Calculated properties

TiN (100) (Fm-3m)/HfSe3 (001) (P2_1/m) was studied in r²SCAN+rVV10 with HSE06 band edges (remark: this method failed a lab check: a barrier's change between two metals on one substrate), where its Schottky barrier to the conduction band equals 0.306 eV and its Schottky barrier to the valence band equals 0.521 eV.